Calculated properties

formula  symmetry  system  functional  remark  result
F at an O vacancy near the interface of SiO₂ with Si-strained Si₀.₇₅Ge₀.₂₅(001)  -  0.3 Å from interface 1 on the Si₀.₇₅Ge₀.₂₅ side  hybrid DFT (HSE06)  one site in one model  total spin moment in charge state +1 0.00 Bohr magnetons; closest-neighbor bond length of the F atom, to Si, charge state +1 1.788 angstrom; intrinsic atomic orbital (IAO) partial charge of F in charge state +1 -0.46 e
m-ZrO₂  -  vanadium-for-zirconium substitution, total magnetic moment 1 μB for q = +2 and 0 μB for q = +1  hybrid DFT (HSE06)  the same atoms are lower as another defect; the host also self-traps holes; such energies were too low in their lab check  vertical photoionization energy for hole emission from charge state +2 1.69 eV
isolated Ag(ads) on biaxially strained Al(111) (ε = −1.5%, compressive)  -  -  r2SCAN+rVV10  this method missed its lab check on metal adatoms  adatom binding energy relative to the free atom (negative = bound) -2.367 eV
Ir(111) slab, initially bare, with O surface coverage of 15.7 atoms per square nanometre  -  reaction O(g) → O(surface), 0.76 nm² surface cell  r2SCAN+rVV10  this method missed its lab check; a rebuilt layer, which a real surface needn't reach  integral reaction energy at this coverage, averaged from zero coverage -4.11 eV
Al₃Ti intermetallic  I4/mmm  free-standing wire, 0.75 nm across and running along [001],, D0_22, 24-atom repeat unit (Al₁₈Ti₆)  DFT (r2SCAN)  this method missed its lab check on elements' work functions; partly reconstructed from the ideal cut; magnetic here, unlike the bulk, perhaps spuriously; counted from a Fermi level inside its gap  Φ 3.85 eV
bare Si(100) in the p(2×2) buckled-dimer reconstruction  -  O atom (in O4Ru; bonded to Ru, and to Si of the surface; O-Ru 2.04 Å, O-surface Si 1.60 Å; one of 2 alike) of reacted RuO4 (inserted into a surface Si-Si bond), areal coverage of 0.85 per square nanometer  r2SCAN ΔSCF on r2SCAN+rVV10 geometries  its lab check passed, but had no case like this; other products may be lower  O 1s core-level binding energy (CLBE, from the surface's pre-adsorption vacuum level, aligned to one measured peak) 534.78 eV
bare monoclinic HfO2(-111)  -  surface Hf atom (bonded to 6 O, and to N of the adsorbate; 0.8 Å below the adsorbate-free surface's top heavy atom; one of 2 alike) beside intact adsorbed SiH2(NHtBu)2, coverage 0.76 per nm²  r2SCAN on r2SCAN+rVV10 geometries  at best metastable, as a reacted form is lower  atoms-in-molecules (AIM) charge on Hf in the ground state 2.62 e; atoms-in-molecules (AIM) charge on Hf with the core vacancy present and its charge counted 2.74 e; range of initial-state Hf 4f7/2 core-level shifts among like atoms (max − min) 0.12 eV
S vacancy with added H near the interface of amorphous SiO₂ on monolayer MoS₂  -  z = 1.5 Å into the MoS₂ monolayer, with z = 0 at interface 1  HSE06+D3(BJ)  one site in one model  total spin moment in charge state -2 1 Bohr magnetons; closest-neighbor bond length of the H atom, to Mo, charge state -2 1.889 angstrom; intrinsic atomic orbital (IAO) partial charge of H in charge state -2 -0.18 e; largest atomic Hirshfeld spin population, on Mo, charge state -2 0.67 Bohr magnetons
amorphous In-Ga-Zn oxide (In:Ga:Zn = 1:2:1)  -  Ga atom (neighbours O at 1.85, 1.88 and 1.93 Å; nearest metal Ga at 3.09 Å; 1.75 Å from the defect) with the most spin in its sphere at an O vacancy holding one H (charge 0; as H on metal; the missing O was bonded to 1 In, 2 Ga and 1 Zn; nearest metals Ga at 1.8 Å, In at 1.9 Å, Zn at 2.6 Å, Ga at 2.6 Å and In at 3.6 Å)  DFT (r2SCAN)  not checked against measurements; a learned potential made the glass; this method's Ga and In couplings were 30 to 70% too small in two measured radicals; the isotropic part lacks core polarization; this form is never the stable one in HSE06  ⁶⁹Ga isotropic hyperfine coupling constant 1695 MHz; ⁶⁹Ga principal hyperfine coupling (smallest in magnitude) 1637 MHz; principal ⁶⁹Ga HFCC (middle in magnitude) 1640 MHz; ⁶⁹Ga HFC tensor principal value of greatest magnitude 1809 MHz
gaseous AlCl2(OH2)  -  name: aquadichloroaluminium  binary-encounter-Bethe (BEB) theory on G0W0 levels//ωB97X-D3(BJ)  not checked against measurements  70 eV total electron ionisation (EI) cross-section 12.6 Å²; 100 eV total electron ionisation (EI) cross-section 11.9 Å²; 200 eV total electron ionisation (EI) cross-section 9.15 Å²; 500 eV total electron ionisation (EI) cross-section 5.23 Å²; 1000 eV total electron ionisation (EI) cross-section 3.14 Å²
reaction Rh(CH2CHCH2)(CO)2* → Rh(CH2CCH2)(CO)2* + H* on Si-terminated MnP-type RhSi(011) (axes b < a < c) precovered with 12.6 H per nm²  -  surface cell area 1.58 nm²  RPBE//rev-vdW-DF2  the layer rearranges into a higher form than its reference, and a lower one may exist; the barrier may be too low, as DFT didn't follow the whole path  transition-state energy relative to the gas-phase reactant 2.29 eV; coverage-induced shift of the transition-state energy from its clean-surface value, both relative to the gas phase 1.60 eV
decomposition of surface-bound HCOOH to surface-bound CHOH and O on Mo(110) with 2.7 coadsorbed CH₂CHCH₂ per nm²  -  surface cell area 1.12 nm²  r2SCAN+rVV10//rev-vdW-DF2  the same calculation in rev-vdW-DF2 missed its lab check on clean surfaces' barriers  intrinsic activation energy of the surface step, from the adsorbed reactant 0.45 eV; coverage-induced shift of the transition-state energy from its clean-surface value, both relative to the gas phase 0.25 eV
Ti-substituted 2H-MoSe₂ (P63/mmc, 4.17% of Mo replaced, N_Ti = 6.7×10²⁰ cm⁻³)  -  layered crystal in bulk form, neutral dopant superlattice, r2SCAN+rVV10 cell parameters of the undoped host, SOC excluded  r2SCAN on r2SCAN+rVV10 geometries  not checked against measurements  valence band maximum minus Fermi energy for the pristine crystal with an equal number of holes in the rigid-band picture 0.402 eV; rigid-band density of states at the Fermi level of the undoped host at the same hole concentration 8.7e+21 per eV per cm³
chlorotrimethylsilane molecule adsorbed on the clean (100) face of ZrN  -  coverage 0.73 × 10¹⁴ cm⁻², molecular state  r2SCAN+rVV10  this method missed its lab check; the program warned about an electronic state; at best metastable, as a reacted form is lower in r2SCAN+rVV10  adsorption energy (negative if bound) -0.84 eV
regular As-As bond with added H and F near the interface of Al2O3 on As-terminated In0.5Ga0.5As(001)  -  top interface Al₂O₃/In₀.₅Ga₀.₅As(001) with As termination, no. 1, 1.2 Å on the In₀.₅Ga₀.₅As side  HISS  one site in one model; one charge is only metastable; includes a wider rearrangement of the stack; the same calculation in HSE06 missed its lab check  defect transition level (+1/0) above E_V of In₀.₅Ga₀.₅As -0.12 eV; defect transition level (0/-2) above E_V of In₀.₅Ga₀.₅As 1.38 eV
TiAl  P4/mmm  Ar trapped at a vacancy of Al, Ar next to 4 Ti and 4 Al  RPBE on rescaled r2SCAN geometries  not checked against measurements; run without spin, though r2SCAN would give the crystal moments  binding energy of interstitial argon to the vacancy excluding ZPE (positive for attraction) 4.41 eV; energy released when the vacancy captures an interstitial Ar atom (positive if exothermic, with r²SCAN zero-point correction) 4.42 eV
a-In–Ga–Zn–O with cation ratio In:Ga:Zn = 1:1:4  -  Zn atom (bonded to 4 O; to 5 O without the defect; 3.74 Å from the defect) at an O vacancy (charge +2; the missing O was bonded to 1 Ga and 2 Zn; nearest metals Zn at 2.1 Å, Zn at 2.3 Å, Ga at 2.9 Å, Zn at 3.1 Å and Zn at 3.2 Å)  DFT (r2SCAN)  not checked against measurements; a learned potential made the glass; without the cell's charged background, about 0.2 eV higher per unit of positive charge; with the core hole its sign may differ  ΔE_B(Zn 1s, initial state) with respect to the pristine-film Zn average 0.39 eV; initial-state Zn 1s core-level binding energy shift relative to the same atom in the defect-free structure 0.27 eV
gaseous CrO2H(OiPr)  -  name: hydrido(isopropoxo)dioxochromium  G0W0@ωB97X-D3(BJ)//ωB97X-D3(BJ)  not checked against measurements  IE of occupied level 1, numbered from the top with degenerate levels merged 11.4 eV; IE of occupied level 2, numbered from the top with degenerate levels merged 11.6 eV; IE of occupied level 3, numbered from the top with degenerate levels merged 11.9 eV; IE of occupied level 4, numbered from the top with degenerate levels merged 12.4 eV; IE of occupied level 5, numbered from the top with degenerate levels merged 13.2 eV; IE of occupied level 6, numbered from the top with degenerate levels merged 13.4 eV
SiH₃CH₃ on Si-terminated NbSi₂(10-12) with 3.9 preadsorbed N(CH₃)₂ per nm²  -  surface cell area 1.53 nm²  rev-vdW-DF2  an adsorbed state may be short-lived  C–H bond length in the adsorbate 1.10 angstrom; C–Si bond length in the adsorbate 1.88 angstrom; length of the longest Si-H bond within the adsorbed species 1.50 angstrom
H-decorated V_O near the interface of SiO₂ on the polar faces of 4H-polytype SiC  -  5.0 Å into the amorphous SiO₂ from interface 1, the Si face (0001) of 4H-SiC against SiO₂  hybrid DFT (HSE06)  one site in one model; one charge is only metastable; this method missed its lab check  trap energy E_T − E_V for the 0/-1 transition, with E_V of 4H-SiC 3.20 eV
the gas-phase dissociative ionization e⁻ + LaCl3(NMe3) → LaCl2(NMe3) + Cl⁺ + 2 e⁻  -  -  r2SCAN-D4//ωB97X-D3(BJ)  not checked against measurements  thermodynamic threshold energy at 0 K 18.62 eV
acidic W–O hydrolysis (cluster: WO₂(OH)-OWO₂OH, model for: WO₃, etchant: aq. H₃O⁺)  -  2 extra explicit H2O, [etchant] = 1 M, hydrolysis pathway  PBE0-D3(BJ)/SMD//B3LYP-D4  this method missed its lab check; the change with temperature is unreliable; rough, as its top isn't a saddle; the metal has fewer neighbors than in many solids, so may react far more easily than its film; the metal may hold too few waters; ωB97M-V's barriers on metals are below measured ones; forms with a further bridge, which can be much lower, were left out  log₁₀(k_TST/s⁻¹) per bond (80 °C, [etchant] = 1 M) 6.7; log₁₀(k_TST/s⁻¹) per bond (160 °C, [etchant] = 1 M) 6.1
4H-SiC  -  oxygen–silicon defect pair (Oᵢ–Si_{C}), C(h) site, total magnetization 1 μ_B (q = -1) and 0 μ_B (q = -2)  DD-r2SCAN  one charge is never the lowest (negative U)  (−/2−) defect level above the top of the valence band 2.50 eV; (−/2−) defect level below the bottom of the conduction band 1.01 eV
cleavage of Si₂Cl₆* into SiCl₂SiCl₃* + Cl* on a tetragonal MoSi₂(112) slab terminated by Si and pre-covered by 1.8 C₆H₆ per nm²  -  surface cell area 1.65 nm²  rev-vdW-DF2  this method missed its lab check on clean surfaces' barriers  intrinsic activation energy of the surface step, from the adsorbed reactant 0.63 eV; transition-state energy relative to the gas-phase reactant -0.11 eV
a-GaZnO (Ga:Zn = 1:5)  -  Zn atom (bonded to 3 O; to 4 O without the defect; 2.68 Å from the defect) at an O vacancy holding two H (charge +2; as one H on metal and a hydroxyl; the missing O was bonded to 4 Zn; nearest metals Zn at 1.9 Å, Zn at 2.0 Å, Zn at 2.4 Å, Zn at 2.7 Å and Zn at 3.5 Å)  HSE06 on r2SCAN geometries  such values missed their lab check; a learned potential made the glass  ⁶⁷Zn quadrupole coupling C_Q (eQV_zz/h) 50.6 MHz
intermediate of the gas-phase ligand exchange Rh(EtCp)(chd) + AlH3 → RhH(chd) + AlH2(EtCp)  -  singlet, with both the old and the new bonds; chd: 1,3-cyclohexadiene  ωB97X-D3(BJ)  -  r_Al–C (bond formed during the reaction) 2.03 angstrom; Al-C MBO (bond formed on reaction) 1.04
HCHO on Cl/Rh(111) at an Cl precoverage of 6.0 atoms/nm²  -  surface cell area 1.01 nm²  rev-vdW-DF2  -  shortest interfacial O–Rh bond, adsorbate O to surface Rh 2.12 angstrom; C–H bond length in the adsorbate 1.10 angstrom; C–O bond length in the adsorbate 1.23 angstrom
zinc blende GaP  -  germanium-for-phosphorus substitution (Ge_{P}), total magnetic moment 1 μB for q = 0 and 0 μB for q = -1  r2SCAN + one-dimensional multiphonon theory with HSE06 coupling  depends on the cell's size; from an extrapolated curve; near or past the s-wave limit, so it only shows fast capture; such values missed their lab check badly, and real capture can be far faster  hole capture cross-section σ_p at 300 K via direct multiphonon emission, defect charge q = -1 before capture 2.6e-13 cm²
beta-Si₃N₄  -  hafnium–carbon defect pair (Hf_{Si}–C_{Si}), total magnetic moment 1 μB for q = -1 and 0 μB for q = -2  r2SCAN + one-dimensional multiphonon theory with HSE06 coupling  it has rearranged away from the named sites; one vibration describes it poorly; from an extrapolated curve; other routes probably dominate; near or past the s-wave limit, so it only shows fast capture; such values missed their lab check badly, and real capture can be far faster  hole capture cross-section σ_p at 300 K via direct multiphonon emission, defect charge q = -2 before capture 2.4e-13 cm²
vapor-phase conversion of WOF₄ and SiH₂I₂ into WOF₃I and SiH₂FI by exchange of ligands  -  -  ωB97X-D3(BJ)  -  ΔS‡(298 K, 1 bar) relative to separated reactants on the singlet surface -172.9 J/(mol K); ZPE contribution to ΔH‡ relative to the separated reactants on the singlet surface 2.7 kJ mol⁻¹
GeSe₂ glass  -  reaction Ge-Se + H2O → Ge-OH + H-Se of one molecule with one Ge-Se bond, one site chosen for a low-lying TS, d(Ge–Se) = 2.41 Å, ∠Ge–Se–Ge = 108°, 4 Se on the attacked Ge, 2 Ge on the leaving Se  r2SCAN+rVV10  a learned potential made the glass  calculated E_g(Γ) before the molecule arrives 1.04 eV; calculated zone-center band gap of the supercell with the intact molecule next to the reaction site 1.03 eV; calculated E_g (supercell, Γ, product state) 1.03 eV
a-InGaO (In:Ga = 2:1)  -  O atom (bonded to 2 In and 2 Ga; 2.88 Å from the defect) at interstitial H (charge -1; as a hydroxyl; nearest metals Ga at 2.5 Å, In at 2.7 Å, In at 2.8 Å, In at 3.0 Å and In at 3.1 Å)  DFT (r2SCAN)  not checked against measurements; a learned potential made the glass; it may ionize in a larger cell; metals trap two of the electrons, and in HSE06 such forms are almost never as stable as charge +1; includes a lasting rearrangement of the glass; without the cell's charged background, about 0.2 eV higher per unit of positive charge; with the core hole its sign may differ  ΔE_B(O 1s, initial state) with respect to the pristine-film O average 0.17 eV; initial-state O 1s core-level binding energy shift relative to the same atom in the defect-free structure -0.31 eV